DFT results

Within r2SCAN+D3(BJ), β-BrNZr is found to have an elastic modulus C33 of 48.91 GPa, an elastic modulus C44 of 9.39 GPa and a VRH Poisson's ratio of 0.298.